[r²SCAN+rVV10 with HSE06 band edges] Fm-3m LiF(100) on R-3m LiCoO2(0001), fit 2: E_v(LiF) - E_v(LiCoO2) = -3.65 eV, E_c(LiF) - E_c(LiCoO2) = 3.94 eV; vs experimental value: the interface of LiF with LiCoO2: valence band offset 4.5 eV (LiCoO2's edge is the higher, film)
[r²SCAN+rVV10 with HSE06 band edges] Pnma TaVO5(100) on P-4m2 AlInP2(100) [zincblende (110)]: E_v(TaVO5) - E_v(AlInP2) = -2.95 eV, E_c(TaVO5) - E_c(AlInP2) = -1.64 eV